We ran r2SCAN meta-GGA on CrMo$_{4}$ [#87] and found that its volume is 14.9 Å³/atom. When CoNi$_{3}$V$_{4}$ [#123] is calculated with optPBE-vdW, the density of states within about 0.2 eV of the Fermi level is 1.460 states/eV per atom. We ran r2SCAN+D3(BJ) on beta-O [R-3m] (-1% biaxial strain in the (0001) plane) and found that its largest spin moment on one atom is 0.660 μB, its energy relative to the unstrained cell is 0.104 meV/atom and its mean in-plane stress, positive in tension is -0.096 GPa. We ran PET-MAD-S 1.6 (machine-learned potential) on Pb$_{5}$SnS$_{2}$Se$_{4}$ [#12] and found that its shear modulus (Hill average) is 24.13 GPa, its Young's modulus (Hill average) is 62.44 GPa, its Poisson's ratio (Hill average) is 0.294, its longitudinal speed of sound in a polycrystal is 3.317 km/s, its transverse speed of sound in a polycrystal is 1.792 km/s and its elastic Debye temperature is 195.5 K. When Nb2O5 [Pmma] (-2% biaxial strain in the (001) plane) is calculated with r2SCAN meta-GGA, the hole mass (harmonic mean over directions) is 1.694 m_e, the energy relative to the unstrained cell is 15.13 meV/atom and the mean in-plane stress, positive in tension is -9.657 GPa. When Sn$_{4}$Cu$_{2}$La$_{3}$ [#12] (-1% biaxial strain in the (100) plane) is calculated with HISS, the density of states within about 0.2 eV of the Fermi level is 0.313 states/eV per atom, the energy relative to the unstrained cell is 2.800 meV/atom and the mean in-plane stress, positive in tension is -1.726 GPa. We ran HSEsol on Ge$_{3}$As$_{2}$Sb [#12] (+3% biaxial strain in the (001) plane, other dimensions held) and found that its calculated band gap is 0.57 eV. When Al$_{2}$YB$_{5}$N$_{8}$ [#156] is calculated with HSE06+D3(BJ), the calculated band gap is 0.00 eV. When MoAu4 [I4/m] is calculated with EAM (force field), the volume is 17.2 Å³/atom. We ran HSE06 hybrid DFT on MnLaSiN [#129] (-3.6% uniaxial strain along [001], other dimensions held) and found that its calculated band gap is 0.00 eV. When SrPbMgH6 [P3m1] (+3.6% shear strain between [0001] and [1-100]) is calculated with HSE06 hybrid DFT, the onset of strong absorption (10 per μm) is 3.614 eV, the reflectance at 589 nm is 19.78 %, the refractive index at 589 nm is 2.602, the extinction coefficient at 589 nm is 0.000, the refractive index at 193 nm is 1.534 and the extinction coefficient at 193 nm is 1.750. We ran r2SCAN meta-GGA on GaZr$_{2}$B [#166] and found that its lattice constant a is 3.471 Å, its lattice constant c is 20.36 Å, its density is 6.164 g/cm³, its mean distance to the nearest neighbour is 2.524 Å, its shortest distance from Zr to its first shell of neighbours is 2.406 Å and its longest distance from Zr to its first shell of neighbours is 2.406 Å. When AlBN$_{2}$ [#115] (+3% biaxial strain in the (110) plane) is calculated with DFT (PBEsol), the lattice constant a is 2.798 Å, the lattice constant c is 8.470 Å, the density is 3.301 g/cm³, the mean distance to the nearest neighbour is 1.731 Å, the shortest distance from N to its first shell of neighbours is 1.654 Å and the longest distance from N to its first shell of neighbours is 1.867 Å. We ran r2SCAN meta-GGA on gamma''-Ni$_{3}$Nb [#139] (-2% uniaxial strain along [001]) and found that its mean transverse strain is 0.721 %. In the lab, ReMnSr2O6 (double perovskite, P21/c) shows a saturation moment per atom of 0.28 μB (4.2 K, at 5 T). We ran AM05 on ReMnSr$_{2}$O$_{6}$ [#225] (remark: doubtful) and found that its net magnetic moment is 0.26 μB/atom. We ran PET-MAD-S 1.6 (machine-learned potential) on NbV2Sb [Cmcm] (remark: without LO-TO splitting) and found that its highest zone-center phonon frequency is 276 cm-1.